Simulation summary

| formula | symmetry | case | functional | remark | result |
|---|---|---|---|---|---|
| amorphous In-Ga-Zn-O (In:Ga:Zn = 2:3:1) | - | O atom (bonded to 1 In and 2 Ga at 1.82 to 2.17 Å), sample 8, generated by quenching, no defect introduced | r2SCAN with semicore states | such values missed their lab check; a learned potential made the glass | ¹⁷O quadrupolar coupling constant C_Q 4.75 MHz |
| fluorinated monoclinic HfO2(-111), with 18.3 F per nm², then modified (O replaced by 2 F: 2.3 per nm²) | - | recoil ejection of HfF4 from the surface, HfF4 incl. shared ligands, outward surface-normal kick, 3 Hf-F, 2 F-Hf surface bonds, Hf 1.52 Å below the top atom, 1.31 nm² cell, 0 K | HSE06 on r2SCAN geometries | not checked against measurements | unrelaxed binding energy of HfF4 (cost of removal as a neutral unit, all atoms fixed) 10.35 eV |
| ZnInGaO4 | R3m, rhombohedral | point defect Gd_Zn, ordered model, q = +1, n_def = 1×10²⁰ cm⁻³, without phonon-carrier scattering | PBEsol (partly with r2SCAN force constants) + T-matrix and Boltzmann transport | the same calculation in r2SCAN missed its lab check on dopants that give free carriers; the defect's scattering is probably a little low; the real, disordered material conducts heat much less well | average phonon-defect scattering rate at 0.5 THz due to force-constant changes only 0.089 ns⁻¹; average phonon-defect scattering rate at 1 THz due to force-constant changes only 1.5 ns⁻¹; average phonon-defect scattering rate at 1.5 THz due to force-constant changes only 13 ns⁻¹; average phonon-defect scattering rate at 2 THz due to force-constant changes only 19 ns⁻¹; average phonon-defect scattering rate at 3 THz due to force-constant changes only 60 ns⁻¹; average phonon-defect scattering rate at 4 THz due to force-constant changes only 22 ns⁻¹ |
| a-Ga-Zn-O (cation ratio Ga:Zn = 2:1) | - | O atom (bonded to 1 Ga and 2 Zn; 2.78 Å from the defect) at an O vacancy (charge +2; the missing O was bonded to 2 Ga and 1 Zn; nearest metals Zn at 2.2 Å, Ga at 2.7 Å, Ga at 3.3 Å, Ga at 3.5 Å and Zn at 3.5 Å) | HSE06 on r2SCAN geometries | such values missed their lab check; a learned potential made the glass | ¹⁷O quadrupolar coupling constant C_Q 5.23 MHz |
| Ge(111), with one H on each top Ge atom | - | etch step (*Ge)2GeCl2 + HCl(g) → (*Ge)GeCl3 + *GeH (HCl breaking the Ge-Ge back bond; once the site has reacted with 1 HCl), 1.25 nm² cell | transition-state theory on HSE06-D3(BJ)//r2SCAN+rVV10 | r2SCAN+rVV10 missed its lab check on barriers | base-10 logarithm of the reaction rate in s⁻¹ per unoccupied site, starting from the gaseous reactant at 1 Torr and 25 °C -23.9; base-10 logarithm of the reaction rate in s⁻¹ per unoccupied site, starting from the gaseous reactant at 1 Torr and 250 °C -12.2; base-10 logarithm of the reaction rate in s⁻¹ per unoccupied site, starting from the gaseous reactant at 1 Torr and 600 °C -5.8; log10 of the rate constant in s⁻¹ for reaction from the adsorbed state at 25 °C -18.9; log10 of the rate constant in s⁻¹ for reaction from the adsorbed state at 250 °C -5.5; log10 of the rate constant in s⁻¹ for reaction from the adsorbed state at 600 °C 1.7 |
| a-SiO2 bearing 4.1 Si–CH3 groups per nm² | - | one impact of a neutral 50 eV Ar atom, incident along the normal, on a line that passes 0.98 Å from H 1.2 Å above the top and 1.54 Å from H 1.4 Å above the top, slab at 0 K, at the moment of the greatest force on the projectile | r2SCAN molecular dynamics | the total energy wasn't well conserved; one trajectory, not a mean; a learned potential made the glass | projectile's kinetic energy 25.79 eV |
| *N2O → *NO + *N on CH2CHCH2*-precovered Ru(0001), 2.9 CH2CHCH2* nm⁻² | - | 1.02 nm² of surface per periodic cell | RPBE//rev-vdW-DF2 | - | barrier height from the adsorbed reactant to the transition state 0.09 eV; reverse Ea relative to isolated adsorbed products 2.03 eV; transition-state energy referenced to the vapour-phase reactant -0.17 eV |
| ordered Hf0.5Zr0.5O2 | Pc, monoclinic | La_Hf-W_Hf, polar o-phase, layer-ordered Hf/Zr (alternating (001) planes), q = -1, S = 1 state, quasi-C1 symmetry | PBEsol on HSE06 geometries | - | sum of Hf atomic spin populations 0.03 electrons; sum of La atomic spin populations 0.01 electrons; sum of O atomic spin populations 0.47 electrons; sum of W atomic spin populations 1.37 electrons; sum of Zr atomic spin populations 0.12 electrons |